compound & functional & shortest bond from adsorbate C to surface Co [Å] & shortest bond from adsorbate C to surface Al [Å] & shortest bond from adsorbate O to surface Al [Å] & longest C-H bond length within the adsorbate [Å] & longest C-C bond length within the adsorbate [Å] & C-O bond length within the adsorbate [Å] \\
\hline
CH3C(CH)O(ads) on CoAl(110) with Al/Co termination & rev-vdW-DF2 & 1.96 & 2.19 & 1.84 & 1.12 & 1.50 & 1.33 \\